First-principles data

A Ga atom (bonded to 5 O; 2.90 Å from the defect) at an O vacancy (charge 0; the missing O was bonded to 3 In; nearest metals In at 1.7 Å, In at 2.1 Å, In at 2.4 Å, Ga at 2.9 Å and Ga at 3.5 Å) in a-InGaZnO4 cooled at a rate of 3 × 10¹² K/s was studied in LAK on r2SCAN geometries (remark: such values missed their lab check; a learned potential made the glass), where its quadrupole coupling C_Q of ⁷¹Ga equals -13.7 MHz.